DFT results

At the r²SCAN+rVV10 level, a surface Ti atom (bonded to 8 Si, and to Br of the adsorbate; 0.1 Å above the adsorbate-free surface's top heavy atom; one of 2 alike) beside intact adsorbed TiBr4 on TiSi2(001) (Strukturbericht C54, clean surface) (0.64 nm⁻² coverage) (remark: the thin slab distorts; the surface is metastable, as it has a lower form; partly dissociated, with a bond stretched by over 18%) shows a smallest bond length d(Ti–Si) of 2.60 Å, a d_max(Ti–Si) of 2.85 Å and a Ti–Br(ads) bond length of 2.71 Å.